First-principles data

compound, system, theory, remark, QCC C_Q for Zn-67 [MHz]
amorphous InGaZnO4 (cooled at 3 K/ps), "Zn atom (bonded to 4 O at 1.97 to 1.99 Å), defect-free, quenched sample 2", LAK on r2SCAN geometries, such values missed their lab check; a learned potential made the glass, -6.4